DFT results

diffusion of the substitutional Ru–Ni-vacancy pair along the Σ3 (111)[1-10] STGB of CsCl-type NiAl | r²SCAN (remark: not checked against measurements) | energy of the defect at the boundary minus that of the same defect in bulk NiAl: -0.35 eV